Computed values

Task: estimate the r²SCAN+rVV10 result for Zn0.67Mg0.33O (wurtzite), Zr content 2.08% of cation sites, compensating cation vacancies 2.08% of cation sites (no applied stress, one SQS realization with cell contents Zn30Mg16ZrO48).
Answer: average Bader charge of Zn 1.28 e, average Bader charge of Mg 1.74 e, average Bader charge of Zr 2.58 e and average Bader charge of O -1.43 e

Q: What does DFT (r2SCAN) give for a random zinc-blende Zn0.833Mg0.167Se alloy?
A: The average Bader charge of Zn is 0.84 e, the average Bader charge of Mg is 1.65 e and the average Bader charge of Se is -0.97 e.

Q: What does r²SCAN+rVV10 give for ZnO (wurtzite), Hf content 2.08% of cation sites, compensating cation vacancies 2.08% of cation sites (no applied stress, one SQS realization with cell contents Zn46HfO48)?
A: The average Bader charge of Zn is 1.29 e, the average Bader charge of Hf is 2.61 e and the average Bader charge of O is -1.29 e.

Task: estimate the r²SCAN+rVV10 result for rs-ZnO with 25 cation% Sr (no applied stress, one SQS realization with cell contents Zn36Sr12O48).
Answer: average Bader charge of Zn 1.28 e, average Bader charge of Sr 1.54 e and average Bader charge of O -1.34 e

Task: estimate the r²SCAN+rVV10 result for rs-Zn0.67Mg0.33O with 8.33 cation% Sr (no applied stress, one SQS realization with cell contents Zn28Mg16Sr4O48).
Answer: average Bader charge of Zn 1.31 e, average Bader charge of Mg 1.75 e, average Bader charge of Sr 1.50 e and average Bader charge of O -1.47 e

Task: estimate the r²SCAN+rVV10 result for calcium-doped wurtzite ZnO (8.33% of cation sites) ((0001) film, -1% epitaxial strain, one Zn44Ca4O48 SQS supercell).
Answer: average Bader charge of Zn 1.28 e, average Bader charge of Ca 1.53 e and average Bader charge of O -1.30 e

Task: estimate the r²SCAN+rVV10 result for the wurtzite polymorph of ZnO ((0001)-oriented film, -1% biaxial strain).
Answer: average Bader charge of Zn 1.29 e and average Bader charge of O -1.29 e

Task: estimate the r²SCAN+rVV10 result for layered hexagonal phase of ZnO containing lithium at 8.33% and indium at 8.33% of the cation sites, constrained to stay flat (no applied stress, one SQS realization with cell contents Zn40Li4In4O48).
Answer: average Bader charge of Zn 1.31 e, average Bader charge of Li 0.90 e, average Bader charge of In 1.89 e and average Bader charge of O -1.32 e

Task: estimate the r²SCAN+rVV10 result for Zn0.67Mg0.33O in the wurtzite structure with 4.17% of its O atoms removed without charge compensation (no applied stress, one SQS realization with cell contents Zn32Mg16O46).
Answer: average Bader charge of Zn 1.19 e, average Bader charge of Mg 1.73 e and average Bader charge of O -1.43 e

Task: estimate the r²SCAN+rVV10 result for Be-substituted ZnO in the layered hexagonal phase, kept flat, with Be at 16.7% cation-site occupancy (no applied stress, one SQS realization with cell contents Zn40Be8O48).
Answer: average Bader charge of Zn 1.31 e, average Bader charge of Be 1.77 e and average Bader charge of O -1.38 e

Task: estimate the r²SCAN+rVV10 result for germanium-doped zinc blende Zn0.67Mg0.33O, 2.08% of cation sites, with vacancy compensation on 2.08% of cation sites (no applied stress, one SQS realization with cell contents Zn30Mg16GeO48).
Answer: average Bader charge of Zn 1.27 e, average Bader charge of Mg 1.73 e, average Bader charge of Ge 2.42 e and average Bader charge of O -1.42 e

Q: What does r²SCAN+rVV10 give for rock salt Zn0.67Mg0.33O with uncompensated vacancies on 6.25% of the O sites (stress-free, one quasi-random Zn32Mg16O45 cell)?
A: The average Bader charge of Zn is 1.20 e, the average Bader charge of Mg is 1.75 e and the average Bader charge of O is -1.47 e.

Task: estimate the r²SCAN+rVV10 result for Cd-substituted ZnO in the layered hexagonal phase, kept flat, with Cd at 25% cation-site occupancy (no applied stress, one SQS realization with cell contents Zn36Cd12O48).
Answer: average Bader charge of Zn 1.30 e, average Bader charge of Cd 1.23 e and average Bader charge of O -1.29 e

Task: estimate the r²SCAN+rVV10 result for calcium-doped wurtzite ZnO (25% of cation sites) (no applied stress, one SQS realization with cell contents Zn36Ca12O48).
Answer: average Bader charge of Zn 1.27 e, average Bader charge of Ca 1.53 e and average Bader charge of O -1.33 e

Task: estimate the r²SCAN+rVV10 result for polar Pca2₁ ZrO2 containing Zn on 6.25% of cation sites together with compensating O-site vacancies on 3.12% of O sites (no applied stress, one SQS realization with cell contents Zr30Zn2O62).
Answer: average Bader charge of Zn 1.38 e, average Bader charge of Zr 2.68 e and average Bader charge of O -1.34 e

Q: What does r²SCAN+rVV10 give for ZnO (wurtzite), Ti content 4.17% of cation sites, compensating cation vacancies 4.17% of cation sites (no applied stress, one SQS realization with cell contents Zn44Ti2O48)?
A: The average Bader charge of Zn is 1.29 e, the average Bader charge of Ti is 2.21 e and the average Bader charge of O is -1.28 e.